Simulation summary

RPBE at r²SCAN's lattice predicts that interstitial N next to interstitial N in diamond cubic Si in Fd-3m (charge 0, C2h symmetry, local vibrational mode: the 2nd highest of 8, shared by the defect's N and N) has an ω_harm (64-site cell, 1 k-point) of 952 cm-1.